{"compound": "non-crystalline InGaZnO4", "system": "Ga atom (bonded to 4 O; 3.25 Å from the defect) at interstitial H (charge -1; as H on metal; nearest metals Ga at 1.6 Å, Zn at 1.8 Å, Ga at 2.9 Å, In at 3.0 Å and Ga at 3.2 Å)", "method": "DFT (r2SCAN)", "remark": "such values missed their lab check; a learned potential made the glass; usually not the lowest form at this charge", "gallium-71 quadrupolar coupling C_Q [MHz]": 14.7, "asymmetry parameter η of the electric field gradient tensor": 0.71}